Calculated properties

## VCl3 (P-31m, trigonal), neutral vanadium monovacancy (v_V), supercell size: 24 atoms, chemical potential limit: V-rich
LDA results
remark: doubtful: it includes the strain energy of another functional's geometry
ΔE_f: 3.3 eV